Calculated properties

Compound & Space group & Case & Functional & Remark & Result \\
\hline
Hf1 Mo1 N6 Ti4 & C2/m, no. 12 & neutral point defect Hf$_{Ti}$ (site 2 of 2), 36-atom supercell & DFT-r2SCAN & - & density of electronic states g(E) within roughly 0.4 eV on either side of the Fermi level 0.369 states/eV per atom \\
Au1 Ba1 In1 Zn1 & R3m, no. 160 & point defect Hg$_{In}$, site fraction 1/8 & HSE03 & - & density of electronic states g(E) within roughly 0.4 eV on either side of the Fermi level 0.576 states/eV per atom \\
As2 Ge2 Hf1 Zr1 & P4mm, no. 99 & neutral point defect V$_{As}$ (9-fold site), 24-atom supercell & r2SCAN+rVV10 & - & density of electronic states g(E) within roughly 0.4 eV on either side of the Fermi level 0.357 states/eV per atom \\
S6 Sn3 Te2 Ti1 & P3m1, no. 156 & neutral point defect V$_{S}$ (site 5 of 6), 36-atom supercell & DFT (LDA) & - & density of electronic states g(E) within roughly 0.4 eV on either side of the Fermi level 0.283 states/eV per atom \\
Ru5 Si1 Ti4 & P4/mmm, no. 123 & - & BEEF-vdW & - & density of electronic states g(E) within roughly 0.4 eV on either side of the Fermi level 0.282 states/eV per atom \\
RhNi3Cu3 & Cm & - & DFT-r2SCAN & - & density of electronic states g(E) within roughly 0.4 eV on either side of the Fermi level 0.813 states/eV per atom; degree of spin polarisation around E$_F$ -52.56 %; highest spin magnetic moment among all atomic sites 0.852 μB \\
Hf2 Ir1 N1 Zr1 & Cmcm, no. 63 & point defect Pb$_{Ir}$, site fraction 1/6 & DFT-r2SCAN & - & density of electronic states g(E) within roughly 0.4 eV on either side of the Fermi level 0.511 states/eV per atom \\
C6 Nb2 Ta3 V1 & C2/m, no. 12 & neutral point defect Vac$_{Nb}$, 36-atom supercell & DFT-PBEsol & - & density of electronic states g(E) within roughly 0.4 eV on either side of the Fermi level 0.345 states/eV per atom \\
Hg1 Pb3 Te4 & Pm-3m, no. 221 & - & DFT (LDA) & doubtful & density of electronic states g(E) within roughly 0.4 eV on either side of the Fermi level 0.349 states/eV per atom \\
In1 Ir2 Sc4 & R-3m, no. 166 & - & DFT-r2SCAN & - & density of electronic states g(E) within roughly 0.4 eV on either side of the Fermi level 0.527 states/eV per atom \\
Ga1 Ge1 Ru4 Zn2 & P4/mmm, no. 123 & point defect Si$_{Ge}$, site fraction 1/4 & HISS & - & density of electronic states g(E) within roughly 0.4 eV on either side of the Fermi level 0.742 states/eV per atom \\
ζ′-Au$_5$Sn & - & point defect Ga$_{Au}$ (next to 10 Au and 2 Sn), Ga doping level: 20% & DFT (LDA) & - & density of electronic states g(E) within roughly 0.4 eV on either side of the Fermi level 0.311 states/eV per atom \\
Cr1 Mo5 N8 Ti2 & P3m1, no. 156 & point defect B$_{N}$ (site 4 of 8), B doping level: 3.12% & optPBE-vdW & - & density of electronic states g(E) within roughly 0.4 eV on either side of the Fermi level 0.520 states/eV per atom; degree of spin polarisation around E$_F$ -0.40 %; total spin magnetic moment of the cell 1.52 μB; highest spin magnetic moment among all atomic sites 0.199 μB \\
Au1 Cu7 & Fm-3m, no. 225 & neutral point defect Cu$_{Au}$, 32-atom supercell & DFT-HSE06 & - & density of electronic states g(E) within roughly 0.4 eV on either side of the Fermi level 0.236 states/eV per atom \\
zirconium monophosphide & R3m, no. 160 & point defect S$_{P}$ (site 2 of 2), site fraction 1/14 & OFR2 & - & density of electronic states g(E) within roughly 0.4 eV on either side of the Fermi level 0.333 states/eV per atom \\
titanium & P6/mmm, no. 191 & point defect Ag$_{Ti}$ (14-fold site), site fraction 1/36 & DFT-PBEsol & doubtful: the average over energy may be far from the value at the Fermi level itself, and can even change the other way & density of electronic states g(E) within roughly 0.4 eV on either side of the Fermi level 1.155 states/eV per atom \\
Ba3 O9 Sb2 Y1 & P-3m1, no. 164 & neutral point defect V$_{O}$ (next to 2 Sb), 30-atom supercell & DFT-r2SCAN & - & density of electronic states g(E) within roughly 0.4 eV on either side of the Fermi level 0.067 states/eV per atom \\
C6 Nb1 Ta5 & P-3m1, no. 164 & neutral point defect V$_{C}$ (site 2 of 3), 48-atom supercell & DFT-HSE06 & - & density of electronic states g(E) within roughly 0.4 eV on either side of the Fermi level 0.279 states/eV per atom \\
Al6 Cu3 Ru1 & P3m1, no. 156 & - & DFT-r2SCAN & - & density of electronic states g(E) within roughly 0.4 eV on either side of the Fermi level 0.207 states/eV per atom \\
In1 O1 Y3 & P6$_3$/mmc, no. 194 & point defect La$_{Y}$, La doping level: 5.56% & DFT-PBEsol & - & density of electronic states g(E) within roughly 0.4 eV on either side of the Fermi level 0.818 states/eV per atom \\
Ni2AuInSb & P3m1 & - & OFR2 & - & density of electronic states g(E) within roughly 0.4 eV on either side of the Fermi level 0.451 states/eV per atom \\
Al1 Ca6 Mg5 & C2/m, no. 12 & point defect Mn$_{Mg}$ (site 1 of 3), site fraction 1/10 & DFT-PBEsol & - & density of electronic states g(E) within roughly 0.4 eV on either side of the Fermi level 0.814 states/eV per atom; degree of spin polarisation around E$_F$ -7.90 %; total spin magnetic moment of the cell 4.102 μB; highest spin magnetic moment among all atomic sites 4.318 μB \\
TaIrAl2 & P4/mmm & - & SCAN & - & density of electronic states g(E) within roughly 0.4 eV on either side of the Fermi level 0.234 states/eV per atom \\
SrAgIn & P31m & Au substituting for Ag (next to 3 In and 6 Sr), 1 in 9 & DFT-r2SCAN & - & density of electronic states g(E) within roughly 0.4 eV on either side of the Fermi level 0.551 states/eV per atom \\